First-principles data

formula & system & method & remark & electron affinity [eV] \\
\hline
HfSSe & sheet, +0.8% biaxial strain in its plane & GGA-PBEsol & - & 5.2 \\
Cl2Pb & atomically thin sheet, uniaxially strained by +0.5% along a shortest lattice vector & HSE06 & - & 3.9 \\
BiS3Sb & atomically thin sheet, biaxial strain ε∥ = -0.8% & optB88-vdW & doubtful & 5.5 \\
ordered Sn0.75Ge0.25S & atomically thin sheet & r²SCAN+rVV10 & doubtful & 3.5 \\